Simulation summary

a-InGaZnO₄ (cooling rate 3 K/ps), O atom (bonded to 2 Ga and 1 Zn; 2.67 Å from the defect) at interstitial H (charge +1; as a hydroxyl; nearest metals Zn at 2.3 Å, Ga at 2.4 Å, Zn at 2.4 Å, In at 2.6 Å and Zn at 2.7 Å) | r2SCAN (remark: such values missed their lab check; a learned potential made the glass) | quadrupole coupling C_Q of ¹⁷O 4.69 MHz | field-gradient asymmetry η 0.88